Compound & Symmetry & System & Functional & Remark & Result \\
\hline
bare (111)-oriented palladium surface & - & C atom (bonded to H, 2 C and Ru; C-C 1.43 to 1.44 Å, C-Ru 2.17 Å; one of 3 alike) of intact adsorbed Ru(EtCp)2, coverage 0.95 per nm² & r2SCAN ΔSCF on r2SCAN+rVV10 geometries & its lab check passed, but had no case like this; partly dissociated, with a bond stretched by over 18% & E$_B$(C 1s) (E$_F$ = 0, calibrated to one experimental line) 284.53 eV \\
a-In–Ga–Zn–O with cation ratio In:Ga:Zn = 5:1:6 & - & In atom (bonded to 5 O; 3.96 Å from the defect) at an O vacancy (charge 0; the missing O was bonded to 1 In, 1 Ga and 2 Zn; nearest metals Ga at 1.4 Å, Zn at 1.6 Å, Zn at 1.7 Å, In at 2.7 Å and Zn at 3.3 Å) & r2SCAN & such values missed their lab check, which had only other elements; a learned potential made the glass & ¹¹⁵In quadrupolar coupling constant C_Q -263 MHz; EFG tensor asymmetry 0.66 \\
gaseous BMe2Ph & - & name: dimethyl(phenyl)borane & ωB97M-V//ωB97X-D3(BJ) & - & proportion of C 2p character in the vertically ionised molecular orbital 98 %; RMS radius of the orbital vacated by vertical ionization 1.8 Å \\
Zn3 cluster adsorbed on clean TiC(100) & - & lowest form found, unreacted with the surface & PBEsol & the same calculation in r2SCAN+rVV10 missed its lab check & energy gain per atom on clustering of isolated adatoms (positive if clustering is favorable) 0.69 eV; ΔE for detaching one adatom to infinite separation on the surface 1.08 eV; E$_{form}$ per atom (vs. bulk metal) 0.51 eV; E$_{bind}$ per atom, free-atom reference (positive = stable) 1.07 eV \\
Si(100)-(2×1), with one H on each dimer atom & - & etch step (*Si)2SiBr2 + Br2(g) → (*Si)SiBr3 + *SiBr (Br2 breaking the Si-Si back bond; once the site has reacted with 1 HBr), 1.18 nm² cell & HSE06-D3(BJ)//r2SCAN+rVV10 & its k-points omit Γ, so the gap may be too wide & computed thin-slab energy gap before the reaction step, taking surface states into account 2.16 eV; HOMO level of the slab before the etch step (E$_{vac}$ = 0) -5.67 eV; pre-reaction lowest unoccupied energy level of the slab with respect to vacuum -3.51 eV; computed gap between the highest occupied and lowest unoccupied levels of the thin slab, surface states included, after the step and loss of any gaseous product 2.19 eV; vacuum-referenced energy of the slab's highest occupied state after reaction and desorption of any volatile product -5.95 eV; vacuum-aligned lowest unoccupied level of the product slab, free of gaseous products -3.76 eV \\
hafnium zirconate & Pc & lanthanum-for-hafnium substitution complexed with a lanthanum-for-zirconium substitution, polar orthorhombic phase, Hf and Zr in alternate (001) planes, charge -1, spin 1/2, about C1 symmetry, nucleus: O with 2 Hf at 2.07 to 2.11 Å and 1 Zr at 2.16 Å, 2.68 Å from the atom with the most spin & r2SCAN on HSE06 geometries & this charge is never the stable one; the defect's images may have set the spin's place & nuclear quadrupole coupling constant of ¹⁷O 0.87 MHz; ∫(ρ↑ − ρ↓) dV over the atom's Voronoi cell 0.050 electrons \\
columbium & Im$\bar{3}$m & freestanding 3.99-nm-thick (110)-oriented thin film, 17 atomic layers, 300 K, current along [1-1-1] & PBEsol + non-self-consistent spin-orbit coupling on rescaled r2SCAN geometries & not checked against measurements; a lower magnetic state may have been missed & G$_{ball}$/W (ΔE$_F$ = -0.2 eV) 85.4 G₀/nm; G$_{ball}$/W (ΔE$_F$ = -0.1 eV) 83.0 G₀/nm; G$_{ball}$/W (ΔE$_F$ = +0.1 eV) 72.6 G₀/nm; G$_{ball}$/W (ΔE$_F$ = +0.2 eV) 67.5 G₀/nm \\
CH$_3$C(CH$_2$)CH$_3$ on η2-CuAl(001) with mixed Al/Cu termination (cell axes ordered b < c < a) & - & - & detailed balance with unit sticking on rev-vdW-DF2 & this method missed its lab check on binding energies & common logarithm of the desorption rate coefficient k$_{des}$ in s⁻¹ at 200 °C 6.0; common logarithm of the desorption rate coefficient k$_{des}$ in s⁻¹ at 300 °C 8.0; common logarithm of the desorption rate coefficient k$_{des}$ in s⁻¹ at 400 °C 9.4 \\
the transition state of the gas-phase oxidative addition CuCp + H2O → CuHCp(OH) & - & singlet path & ωB97X-D3(BJ) & - & breaking O–H bond length 1.73 Å; MBO of the breaking O–H bond 0.14; distance between the Cu and O atoms of the bond being made 1.82 Å; Mayer bond index for the forming Cu-O bond 0.94; distance between the Cu and H atoms of the bond being made 1.43 Å; Mayer bond index for the forming Cu-H bond 0.68 \\
H elimination from adsorbed cyclo[CH(SiH$_3$)CHCHCHCH] to cyclo[CH(SiH$_2$)CHCHCHCH]* and H* on the ZrSi$_2$(021) surface terminated by Si (axes c < a < b) & - & - & RPBE//rev-vdW-DF2 & not checked against measurements & reaction energy with each species adsorbed separately -0.68 eV \\
interstitial C near the a-HfO$_2$/a-In$_3$GaZn$_2$O$_8$ interface & - & 0.9 Å into the amorphous In3GaZn2O8 from interface 2, bonded to 3 O at charge +4, bonded to 1 In + 2 O at charge +2, Fermi level at the VBM of amorphous In3GaZn2O8, against graphite & HSE06 & one site in one model; includes a wider rearrangement of the stack; not converged with the cell's size; its depth differs with its charge; not checked against measurements & formation energy of the +4 charge state -8.48 eV \\
bare Co(0001) & - & C atom (bonded to 3 H and C) of intact adsorbed EtI, coverage 1.19 per nm² & RPBE ΔSCF on r2SCAN+rVV10 geometries & its lab check passed, but had no case like this; at best metastable, as a reacted form is lower; the hole is probably overscreened in this small cell & E$_B$(C 1s) (E$_F$ = 0, calibrated to one experimental line) 285.03 eV \\